Li₂Ta₂SeS₃ (P3m1, trigonal), -0.75% strain applied along the [1-100] axis | GGA-PBEsol | volume: 15.8 Å³/atom
anatase hafnia, at p = 12 GPa | PET-OMAD-S (machine-learned potential) | lowest optical phonon at the zone centre (negative if imaginary): 110.0 cm⁻¹
GaBNP (P3m1, trigonal), at p = 4 GPa | r²SCAN+D3(BJ) | volume: 11.6 Å³/atom
PbBiO2F (P21/m), +1.5% uniaxial strain along [001], other dimensions held | GGA-PBEsol | lowest optical phonon at the zone centre (negative if imaginary): 56.75 cm⁻¹ | mean electronic relative permittivity: 5.023 | long-wavelength refractive index (mean over directions): 2.241
Cs2AuCl (Fm-3m) | PET-OMat-S (machine-learned potential) | volume: 40.0 Å³/atom
HfCuGaAl (Pmmm) | GGA-PBEsol | volume: 15.5 Å³/atom
Ba₃Sr₃P₃ICl₂ (Cm, monoclinic), (001) biaxial strain, ε∥ = -3.6%, ε⊥ = 0 | r²SCAN | energy relative to the unstrained cell: 23.40 meV/atom | mean in-plane stress, positive in tension: -3.229 GPa
ZrSnO₄ (P2₁/c, monoclinic) | GGA-PBEsol | computed band gap: 2.61 eV